[r²SCAN with HSE06 band edges] beta-Si3N4, silicon-site hafnium (Hf_Si), with the pure elements as reservoirs (remark: not checked against measurements): midgap formation energy = 0.47 eV, equilibrium charge state for a mid-gap Fermi level = 0.00 e
[HSE06-D3(BJ)//r²SCAN+rVV10] amorphous SiO2 with 4.1 OH per nm², etch step (*O)2Si(OH)2 + H2O(g) + H2O(g) → (*O)Si(OH)3 + *OH + H2O(g) (H2O breaking the Si-O back bond, with a second H2O as the proton's relay; once the site has reacted with 1 H2O), at the Si that starts bonded to O at 1.61, O at 1.63, O at 1.63 and O at 1.63 Å, whose 1.63 Å bond breaks, 1.45 nm² cell (remark: r2SCAN+rVV10 missed its lab check on barriers; a barrierless path may exist; one patch of a glass that a learned potential made; one site of one small amorphous model; the surface is metastable, as it has a lower form): activation energy from the adsorbed state = 1.51 eV, transition-state energy relative to the separated reactants = 0.14 eV, Ea,rev (from adsorbed products) = 0.86 eV
[r²SCAN-D4//ωB97X-D3(BJ)] the gas-phase dissociation PH2(NCO) → PH(NCO) + H (remark: not checked against measurements): D_0 = 3.07 eV
[PBEsol on r²SCAN geometries] Mo2C [Pbcn], W migration by the interstitial mechanism, axes a < c < b (remark: not checked against measurements): E_int − E_min, with E_int for the true interstitial and E_min for the lowest-energy form, on a host site = 0.30 eV
[PBEsol ΔSCF on r²SCAN+rVV10 geometries] hydroxylated wurtzite ZnO(0001), with 5.6 bridging OH per nm², N atom (in C6H18N3Zr; bonded to 2 C and Zr) of the adsorbed product of the step O-H* + Zr(NMe2)4 → O-Zr(NMe2)3* + HNMe2, coverage 0.92 per nm² (remark: not checked against measurements; the slab has an unscreened polarization field; the product may have lower forms): N 1s core-level shift relative to N bonded to 2 C and Zr in gas-phase Zr(NMe2)4 = -1.76 eV
[HISS] 4H-SiC, carbon-site fluorine (F_C), on the quasi-cubic site of C, net spin 0 μB at charge +3 and 1 μB at charge +2, in a metastable form at charge +3 (remark: one charge is never the lowest (negative U); this method missed its lab check): trap level Et − Ev (2+/3+) = 1.60 eV, trap depth Ec − Et (2+/3+) = 2.09 eV
[scalar-relativistic MP2] an isolated pair of neutral Ar and Ga atoms, lowest electronic state found, relative to the separate atoms (remark: not checked against measurements): potential energy of interaction with the atoms 2.4 Å apart = 0.626 eV, potential energy of interaction with the atoms 2.6 Å apart = 0.302 eV, potential energy of interaction with the atoms 2.8 Å apart = 0.129 eV, potential energy of interaction with the atoms 3 Å apart = 0.040 eV, potential energy of interaction with the atoms 3.25 Å apart = -0.009 eV
[DFT (r2SCAN)] amorphous In-Ga-Zn oxide (In:Ga:Zn = 3:1:2), metal with the most spin at an O vacancy (charge +1) (remark: not checked against measurements; a learned potential made the glass; this method's Ga and In couplings were 30 to 70% too small in two measured radicals; the isotropic part lacks core polarization; such forms are almost never the stable ones; some sites may ionize in a larger cell; some sites aren't minima in HSE06): isotropic ⁶⁹Ga hyperfine coupling (mean over 6 sites where that is Ga) = 1367 MHz, isotropic ⁶⁹Ga hyperfine coupling (lowest of 6 sites where that is Ga) = 542 MHz, isotropic ⁶⁹Ga hyperfine coupling (highest of 6 sites where that is Ga) = 2555 MHz, scatter (1σ) of the isotropic ⁶⁹Ga hyperfine coupling (over 6 sites where that is Ga) = 708 MHz
[binary-encounter-Bethe (BEB) theory on Hartree-Fock orbitals with an ωB97M-V threshold] gaseous WOF2, name: difluorooxotungsten (remark: not checked against measurements; Hartree-Fock's electronic state may differ from DFT's): kiz (Maxwellian, Te = 2 eV) = 1.6e-16 m³/s, kiz (Maxwellian, Te = 3 eV) = 1.2e-15 m³/s, kiz (Maxwellian, Te = 5 eV) = 7.2e-15 m³/s, kiz (Maxwellian, Te = 10 eV) = 4e-14 m³/s
[HSE06-D3(BJ)//r²SCAN+rVV10] Ge(110) with H termination away from the reaction site, reaction CH3* + H* → CH4(g) (recombinative desorption) at two bonded surface atoms (Ge-CH3 and Ge-H), 1.36 nm² cell (remark: not checked against measurements; the surface rearranged as it relaxed): ΔE to the non-interacting products (reaction energy) = 1.02 eV, E_rxn, adsorbed final state, no desorption = 0.81 eV, desorption energy of the gaseous product = 0.21 eV
[optB88-vdW//r²SCAN+rVV10] bare (111) face of copper, reaction Et2S → C4H9S* + H* (by C-H scission; Et2S = diethyl sulfide), 0.88 nm² cell (remark: r2SCAN+rVV10 missed its lab check on barriers): activation barrier from the adsorbed state = 1.53 eV, transition-state energy relative to the separated reactants = 0.55 eV
[DFT (r2SCAN)] reduced-density amorphous InGaZnO4 (ρ = 5.53 g cm⁻³), Ga atom (bonded to 4 O; 2.46 Å from the defect) at interstitial H (charge +1; as a hydroxyl; nearest metals Ga at 2.5 Å, In at 2.7 Å, In at 2.7 Å, In at 2.8 Å and Zn at 3.1 Å) (remark: not checked against measurements; a learned potential made the glass; without the cell's charged background, about 0.2 eV higher per unit of positive charge; with the core hole its sign may differ): initial-state ΔBE(Ga 1s) vs. the Ga mean in the defect-free film = 0.15 eV, ΔEB(Ga 1s, initial state) with respect to the same site in the defect-free cell = 0.18 eV